Computed values

formula & space group & system & method & remark & result \\
\hline
4H-SiC & P6_3mc, #186 & Sb_C center, 4H polytype, hexagonal (h) C site, neutral, 1 unpaired electron, 1e20 defects/cm³ & r2SCAN + T-matrix and Boltzmann transport & this method missed its lab check; leaves out scattering by the defect's spin or reorientation & mean inverse phonon lifetime at 2 THz from the defect mass difference alone 1.4 ns⁻¹; mean inverse phonon lifetime at 3 THz from the defect mass difference alone 12 ns⁻¹; mean inverse phonon lifetime at 4 THz from the defect mass difference alone 88 ns⁻¹; mean inverse phonon lifetime at 6 THz from the defect mass difference alone 300 ns⁻¹; mean inverse phonon lifetime at 8 THz from the defect mass difference alone 78 ns⁻¹; mean inverse phonon lifetime at 12 THz from the defect mass difference alone 76 ns⁻¹ \\
zincblende gallium(III) arsenide & F-43m, No. 216 & bromine on the arsenic site, q = +2, defect density 1×10²⁰ cm⁻³, without phonon-carrier scattering & HSE06 (partly with r2SCAN force constants) + T-matrix and Boltzmann transport & the same calculation in r2SCAN missed its lab check on dopants that give free carriers & mean inverse phonon lifetime at 0.5 THz from the defect mass difference alone 5.3e-05 ns⁻¹; mean inverse phonon lifetime at 1 THz from the defect mass difference alone 0.0010 ns⁻¹; mean inverse phonon lifetime at 1.5 THz from the defect mass difference alone 0.0073 ns⁻¹; mean inverse phonon lifetime at 2 THz from the defect mass difference alone 0.053 ns⁻¹; mean inverse phonon lifetime at 3 THz from the defect mass difference alone 0.10 ns⁻¹; mean inverse phonon lifetime at 4 THz from the defect mass difference alone 0.033 ns⁻¹ \\
wurtzite GaN & P63mc & P on Ga's site, charge +2, no free-carrier scattering, 1e20 defects/cm³ & PBEsol (partly with r2SCAN force constants) + T-matrix and Boltzmann transport & the same calculation in r2SCAN missed its lab check on dopants that give free carriers & mean inverse phonon lifetime at 1 THz from the defect mass difference alone 0.015 ns⁻¹; mean inverse phonon lifetime at 1.5 THz from the defect mass difference alone 0.073 ns⁻¹; mean inverse phonon lifetime at 2 THz from the defect mass difference alone 0.23 ns⁻¹; mean inverse phonon lifetime at 3 THz from the defect mass difference alone 1.2 ns⁻¹; mean inverse phonon lifetime at 4 THz from the defect mass difference alone 4.7 ns⁻¹; mean inverse phonon lifetime at 6 THz from the defect mass difference alone 34 ns⁻¹ \\
rhombohedral ZnInGaO4 & R3m, #160 & Au_In center, ordered model, charge +2, no free-carrier scattering, 1e20 defects/cm³ & HSE06 (partly with r2SCAN force constants) + T-matrix and Boltzmann transport & the same calculation in r2SCAN missed its lab check on dopants that give free carriers; the change in the bonds probably reaches beyond the atoms calculated; the real, disordered material conducts heat much less well & mean inverse phonon lifetime at 0.5 THz from the defect mass difference alone 0.0076 ns⁻¹; mean inverse phonon lifetime at 1 THz from the defect mass difference alone 0.13 ns⁻¹; mean inverse phonon lifetime at 1.5 THz from the defect mass difference alone 0.96 ns⁻¹; mean inverse phonon lifetime at 2 THz from the defect mass difference alone 8.5 ns⁻¹; mean inverse phonon lifetime at 3 THz from the defect mass difference alone 18 ns⁻¹; mean inverse phonon lifetime at 4 THz from the defect mass difference alone 33 ns⁻¹ \\
monoclinic Ga2O3 & - & Na_Ga center, octahedral Ga site, charge -2, no free-carrier scattering, 1e20 defects/cm³ & r2SCAN + T-matrix and Boltzmann transport & this method missed its lab check on dopants that give free carriers & mean inverse phonon lifetime at 1.5 THz from the defect mass difference alone 0.17 ns⁻¹; mean inverse phonon lifetime at 2 THz from the defect mass difference alone 0.59 ns⁻¹; mean inverse phonon lifetime at 3 THz from the defect mass difference alone 2.4 ns⁻¹; mean inverse phonon lifetime at 4 THz from the defect mass difference alone 12 ns⁻¹; mean inverse phonon lifetime at 6 THz from the defect mass difference alone 43 ns⁻¹ \\
zinc-blende InAs & F-43m, #216 & Sc_In center, neutral, 1e20 defects/cm³ & PBEsol (partly with r2SCAN force constants) + T-matrix and Boltzmann transport & the same calculation in r2SCAN missed its lab check; the host's gap nearly or wholly closes in this functional & mean inverse phonon lifetime at 0.5 THz from the defect mass difference alone 0.027 ns⁻¹; mean inverse phonon lifetime at 1 THz from the defect mass difference alone 0.68 ns⁻¹; mean inverse phonon lifetime at 1.5 THz from the defect mass difference alone 11 ns⁻¹; mean inverse phonon lifetime at 2 THz from the defect mass difference alone 26 ns⁻¹ \\
zinc-blende AlAs & F-43m, #216 & Mo_Al center, charge +1, 2 unpaired electrons, no free-carrier scattering, 1e20 defects/cm³ & PBEsol (partly with r2SCAN force constants) + T-matrix and Boltzmann transport & the same calculation in r2SCAN missed its lab check on dopants that give free carriers; leaves out scattering by the defect's spin or reorientation & mean inverse phonon lifetime at 0.5 THz from the defect mass difference alone 0.018 ns⁻¹; mean inverse phonon lifetime at 1 THz from the defect mass difference alone 0.39 ns⁻¹; mean inverse phonon lifetime at 1.5 THz from the defect mass difference alone 4.0 ns⁻¹; mean inverse phonon lifetime at 2 THz from the defect mass difference alone 40 ns⁻¹; mean inverse phonon lifetime at 3 THz from the defect mass difference alone 23 ns⁻¹; mean inverse phonon lifetime at 4 THz from the defect mass difference alone 19 ns⁻¹ \\
cubic BN & F-43m, #216 & C_B center, charge +1, no free-carrier scattering, 1e20 defects/cm³ & HSE06 (partly with r2SCAN force constants) + T-matrix and Boltzmann transport & the same calculation in r2SCAN missed its lab check on dopants that give free carriers & mean inverse phonon lifetime at 3 THz from the defect mass difference alone 0.00020 ns⁻¹; mean inverse phonon lifetime at 4 THz from the defect mass difference alone 0.00064 ns⁻¹; mean inverse phonon lifetime at 6 THz from the defect mass difference alone 0.0035 ns⁻¹; mean inverse phonon lifetime at 8 THz from the defect mass difference alone 0.012 ns⁻¹; mean inverse phonon lifetime at 12 THz from the defect mass difference alone 0.085 ns⁻¹; mean inverse phonon lifetime at 16 THz from the defect mass difference alone 0.45 ns⁻¹ \\